{"compound": "monoclinic La2GeRuO8", "space_group": "No. 5", "method": "r²SCAN", "V/N [Å³ per atom]": 13}
{"compound": "Sn5Te6", "space_group": "R-3m", "method": "r2SCAN+rVV10", "V/N [Å³ per atom]": 32}
{"compound": "MoRhP", "space_group": "Pnma", "method": "r²SCAN", "V/N [Å³ per atom]": 14}
{"compound": "tetragonal CsFeF4", "space_group": "No. 129", "method": "r2SCAN+U", "V/N [Å³ per atom]": 17}